Calculated properties

La2LuScO6 (Cm)
functional: PBE
theoretical band gap: 3.36 eV

Mg4VN4 (P-43m), (001) in-plane biaxial strain of +2.4%
functional: PBEsol
theoretical band gap: 0.00 eV

YLuAl2O6 (P-3m1), +1.6% biaxial strain in the (0001) plane, other dimensions held
functional: HSE06@PBE
theoretical band gap: 5.10 eV

AlBP2 (C2/m), under 2 GPa
functional: optB88-vdW
theoretical band gap: 0.00 eV

YBiAl2O6 (R32), on the lattice of LaBiAl2O6
functional: HSE06
theoretical band gap: 3.62 eV

tetragonal potassium metaniobate, (001) in-plane biaxial strain of -0.8%
functional: HSE06@PBE
theoretical band gap: 3.55 eV

ordered Sn0.2Si0.8C (R3m), (10-10) in-plane biaxial strain of +1%
functional: GFN1-xTB (tight binding)
theoretical band gap: 1.57 eV

ordered Cd0.5Zn0.5Te (P3m1), -1.5% [11-20] uniaxial strain
functional: PBE
theoretical band gap: 0.58 eV